DFT results

formula & case & method & remark & result \\
\hline
hydrogen-passivated Si(110) surface with one H per outermost Si atom & surface Si atom (bonded to 3 Si, and to O of the adsorbate; 0.1 Å above the adsorbate-free surface's top heavy atom) beside reacted hexafluoroacetylacetone (enol) (turned into C5H3F6O2 (with H from the slab, on Si)), coverage = 0.80/nm2 & HSE06 ΔSCF on r2SCAN+rVV10 geometries & its lab check passed, but had no case like this; other products may be lower & Si 2p3/2 BE (vs. E_vac of the adsorbate-free surface, one-point calibration to experiment) 105.01 eV; EB(Si 2p3/2) − EB(substrate Si 2p3/2) 1.05 eV \\
adsorbate-free (100) surface of Si₀.₅Ge₀.₅ with p(2×2)-ordered tilted dimers & surface Si atom (bonded to Si and 2 Ge, and to O of the adsorbate; 0.6 Å below the adsorbate-free surface's top heavy atom) beside reacted AlMe2(OiPr) (split into C4H10AlO (on Ge and Si) and CH3 (on Si)), coverage = 0.82/nm2 & PBEsol ΔSCF on r2SCAN+rVV10 geometries & its lab check passed, but had no case like this; one random arrangement of the alloy; other products may be lower & Si 2p3/2 BE (vs. E_vac of the adsorbate-free surface, one-point calibration to experiment) 105.11 eV; EB(Si 2p3/2) − EB(substrate Si 2p3/2) 0.82 eV \\
bare CoSi2(111), ending in a Si-Co-Si trilayer & surface Si atom (bonded to 3 Co and 2 Si, and to F of the adsorbate; 0.3 Å below the adsorbate-free surface's top heavy atom; one of 2 alike) beside intact adsorbed MoF6, coverage 0.91 per nm² & r2SCAN ΔSCF on r2SCAN+rVV10 geometries & its lab check passed, but had no case like this; partly dissociated, with a bond stretched by over 18%; at best metastable, as a reacted form is lower & Si 2p3/2 binding energy (referenced to the Fermi level, calibrated to one measured line) 100.15 eV; EB(Si 2p3/2) − EB(substrate Si 2p3/2) 0.76 eV; Si 2p3/2 XPS shift due to initial-state effects, measured from the substrate's own peak 0.64 eV; Si 2p3/2 core-level shift from the substrate line (final-state part only) 0.12 eV \\
Ge(100)-(2×1), with one H on each dimer atom & Si atom (in Cl5Si2; bonded to 2 Cl and Si, and to Ge of the surface) of the adsorbed product of the step Ge-H* + Si2Cl6 → Ge-Si(SiCl3)Cl2* + HCl (SiCl3 = trichlorosilyl), coverage 0.78 per nm² & HSE06 ΔSCF on r2SCAN+rVV10 geometries & its lab check passed, but had no case like this; the product may have lower forms & Si 2p3/2 BE (vs. E_vac of the adsorbate-free surface, one-point calibration to experiment) 106.34 eV \\